DFT results

compound; space group; system; method; result; measured
AlInP2; Pmc21; -; PBEsol; calculated band gap 1.41 eV; Al0.5In0.5P (alloy, F-43m): smallest direct gap 2.61 eV (film, 6e+17 carriers per cm³, p-type cladding layer in laser structure, photoreflectance)
full-Heusler AlFe2Ta; Fm-3m; Au substitutional on Fe, 1/16 substitution; PBEsol; substitution energy 2.15 eV; -